DFT results

When MgNbRhIr (F-43m) is calculated with r2SCAN, the absorption of a small sphere in water (400 to 700 nm) is 9.1 μm²/μm³ and the absorption of a small sphere in water (700 to 1350 nm) is 5.9 μm²/μm³.